crystal	symmetry	theory	bulk modulus [GPa]
intermetallic HfCo2Au	P4/mmm	PET-OMat-S (machine-learned potential)	170
strontium silver platinum silicide (SrAgPtSi2)	I-4m2	SevenNet-l3i5 (machine-learned potential)	94